K6Ba6In5AlP12 in P2/c / r2SCAN+rVV10 / magnetic moment per atom 0.0 μB/atom
GaTeBr in P3m1 / HSE06 hybrid DFT / computed VBM–CBM gap 2.5 eV
GdGe17Si6O47F in P1 / r2SCAN meta-GGA / atomic volume 14 Å3/atom
Y4SiTe3 in P2/c, (121) surface / r2SCAN meta-GGA (remark: on (121), N next to Y, H to Si and Y) / r²SCAN barrier height ΔE‡ for dissociating adsorbed NH3 1.02 eV / r2SCAN transition-state energy for NH3 dissociation -0.05 eV / r2SCAN final-state (FS) energy of NH3 split into neighbouring adsorbates -0.77 eV
HfTi2Tl2C2 in R-3m / r2SCAN meta-GGA / mass per unit volume 10.38 g/cc / formation energy ΔEcp relative to the most competing phases 86 meV per atom / cohesive energy 5.65 eV per atom / density of states at the Fermi level 0.50 per eV per atom
Ba3BeO4 in R-3c, (10-14) surface / r2SCAN meta-GGA / surface energy per unit area 0.6 J/m^2
(103) tetragonal MoSi2 surface / r2SCAN meta-GGA / surface energy per unit area 2.4 J/m^2
Na3As in P63cm / HSE06 hybrid DFT / computed VBM–CBM gap 0.7 eV
Hf6Tl3C4 in P-6m2, (0001) surface / r2SCAN meta-GGA / workfunction 4.4 eV
Cu4SiP11 in P-4 / r2SCAN meta-GGA / atomic volume 17 Å3/atom
Ca2Al2Ge2Te in P3m1 / HSE06 hybrid DFT / computed VBM–CBM gap 0.3 eV
Ba4Sb2O in I4mm / an optimally tuned hybrid (PBE-based, with a spin-orbit correction) / computed difference between the minimum direct gap and the fundamental gap with the optimally tuned hybrid functional 0.00 eV
Li2Sr3Sc2O5Te2 in I4/mmm / r2SCAN meta-GGA / magnetic moment per atom 0.0 μB/atom
(10-12) LiNi5Sn3 surface in P63/mcm, spin-unpolarized / r2SCAN meta-GGA (remark: perhaps lowered by a distortion) / surface energy per unit area 1.1 J/m^2
MnPd2 in Pnma, neutral vacant manganese site / r2SCAN meta-GGA / total magnetic moment difference (cell with one vacancy minus perfect cell) 4.92 Bohr magnetons
SrHf15O31 in P1 / r2SCAN meta-GGA / mass per unit volume 9.59 g/cc / formation energy ΔEcp relative to the most competing phases 69 meV per atom / cohesive energy 7.66 eV per atom